First-principles data

C3 Ge1 Si8 (space group P3m1) was studied in SCAN, where its density of states within about 0.4 eV of the Fermi energy equals 0.190 states/eV per atom.
ordered GaAs₀.₅Sb₀.₅ (space group R3m) was studied in LDA, where its density of states within about 0.4 eV of the Fermi energy equals 0.052 states/eV per atom.
L10 AgPd was studied in PBEsol, where its density of states within about 0.4 eV of the Fermi energy equals 0.555 states/eV per atom, its Hill shear modulus equals 48.39 GPa, its E_VRH equals 131.7 GPa, its ΔE_mix vs. Fm-3m Ag and Fm-3m Pd equals -32.42 meV atom⁻¹, its ν_H equals 0.361 and its speed of sound (longitudinal, polycrystalline) equals 4.399 km/s.
Ga incorporated on the Si sublattice (Ga_Si) (next to 4 Ge, 5 Ni and 1 Pt) in Ge1 Ni2 Pt2 Si3 (space group P4mm) (under -2% of biaxial strain in the (001) plane, 1 in 12) was studied in r2SCAN, where its density of states within about 0.4 eV of the Fermi energy equals 0.226 states/eV per atom.
Within r2SCAN, Ga substituting for Pb (site 2 of 2) in Pb2Ge5Si5 (space group P3m1) (1 in 6) is found to have a density of states within about 0.4 eV of the Fermi energy of 0.078 states/eV per atom.
Within PBEsol, N1 Ti1 (space group P6₃/mmc) is found to have a density of states within about 0.4 eV of the Fermi energy of 0.362 states/eV per atom.
Co2 Hf1 Mo1 Si2 (space group Pmn2₁) was studied in PBE (remark: doubtful: the average over energy may be far from the value at the Fermi level itself, and can even change the other way), where its density of states within about 0.4 eV of the Fermi energy equals 0.629 states/eV per atom.
Within PBEsol, a neutral N interstitial (Nᵢ) in ordered Zr₀.₅Ti₀.₅Si (space group Pmn2₁) (32-atom cell) is found to have a density of states within about 0.4 eV of the Fermi energy of 0.380 states/eV per atom.